[DFT-r2SCAN] hexagonal Hf6CuAl2 (P-62m) (remark: metallic, and in good metals electrons carry most of the heat): Pugh's ratio B/G = 1.71, P-wave velocity VP = 4.47 km s⁻¹, sound velocity vT (shear mode) = 2.56 km s⁻¹, vm = 2.85 km s⁻¹, Debye temperature θD = 314 K, minimum lattice thermal conductivity κ_min = 0.73 W/m·K
[DFT-r2SCAN] Sr3Cu2Zn2As4 (P-3m1): Pugh's ratio B/G = 1.49, P-wave velocity VP = 4.64 km s⁻¹, sound velocity vT (shear mode) = 2.76 km s⁻¹, vm = 3.05 km s⁻¹, Debye temperature θD = 323 K, minimum lattice thermal conductivity κ_min = 0.71 W/m·K
[r2SCAN+U] RbW3Cl9 (P-3): Pugh's ratio B/G = 1.14, P-wave velocity VP = 1.99 km s⁻¹, sound velocity vT (shear mode) = 1.27 km s⁻¹, vm = 1.39 km s⁻¹, Debye temperature θD = 140 K, minimum lattice thermal conductivity κ_min = 0.29 W/m·K
[DFT-r2SCAN] tetragonal CsNdNb2O7 (P4/mmm): Pugh's ratio B/G = 1.77, P-wave velocity VP = 5.10 km s⁻¹, sound velocity vT (shear mode) = 2.90 km s⁻¹, vm = 3.22 km s⁻¹, Debye temperature θD = 384 K, minimum lattice thermal conductivity κ_min = 0.97 W/m·K